DFT results

Crystal; Symmetry; System; Theory; Remark; Result
Ba4SO3; P-43m; -; HSE06; -; effective mass of electrons 0.41 m0
Cd2HgS2Se(1 0 0) surface; Cmc2_1; 18.9 Å film; LDA; -; electron affinity χ 5.03 eV
CaNi4Sb2(1 0 0) surface; P4_2/mnm; 11.3 Å film; optB88-vdW; doubtful: it includes the strain energy of another functional's geometry; surface energy per unit area 1.19 J/m²
AsTe2; P2_1; neutral tellurium-site vacancy (V(Te)) (site 1 of 4), 36-atom cell, As-rich; LDA; doubtful: it includes the strain energy of another functional's geometry; formation energy E_f 1.25 eV
La3Ir7Rh2; C2/m; palladium-on-rhodium substitution (Pd(Rh)), 1 in 6; r2SCAN+rVV10; doubtful: it includes the strain energy of another functional's geometry; substitutional energy -0.16 eV
HfTaCrN3; C2/m; -; MS1; -; net spin moment 0.37 Bohr magnetons per atom
Sr2Ga3; Fdd2; Sn substituting for Ga (10-fold site), 1 in 18; BEEF-vdW; -; average DOS within approximately ±0.4 eV of the Fermi level 0.517 states/eV per atom
YPdBi2(1 0 0) surface; P4/nmm; 6.9 Å film; vdW-DF3-opt2; doubtful: it includes the strain energy of another functional's geometry; surface energy per unit area 0.91 J/m²